Calculated properties

| Formula | Space group | Case | Theory | Remark | Result | observed |
|---|---|---|---|---|---|---|
| In3GeO6 | Cmc21, No. 36 | - | r²SCAN | - | shear modulus 46 GPa; tensile modulus 125 GPa | - |
| V8C7 | P4332, No. 212 | - | r²SCAN | - | density ρ 5.71 g/cm^3; energy above the lowest-energy combination of other phases 3 meV per atom; E_coh per atom 6.68 eV atom⁻¹; electronic DOS g(E_F) 0.52 per eV per atom | density = 5480 kg/m³ (cubic) |
| Ti2Ir2Au2Al | I4/mmm | - | r²SCAN | the magnetic order is undecided | net magnetization 0.00 μB/atom | - |
| Na2CaPd2 | Immm, No. 71 | - | r²SCAN | - | net magnetization 0.00 μB/atom | - |
| Sr4In | P21/c, No. 14 | - | r²SCAN | the magnetic order is undecided | maximum atomic magnetic moment μ_max 0.20 μ_B; magnetization 0.04 T; absolute spin polarisation at the Fermi level 32 % | - |
| BiRhO3 | Cmcm, No. 63 | gap: HSE06, wavelength: 589, thickness: 500 | r2SCAN with independent particles and HSE06's gap, where absorption reaches 1 per μm | by direct transitions alone, 0.32 eV above the indirect gap | optical absorption edge taken at α = 1 μm⁻¹ 2.32 eV | - |
| SrPtO3 | Pnma, No. 62 | - | r²SCAN | - | enthalpy of formation -1.66 eV atom⁻¹ | - |
| Rb2BeSiTe2Se2 | Cc, No. 9 | - | HSE | - | computed lowest direct bandgap 2.48 eV | - |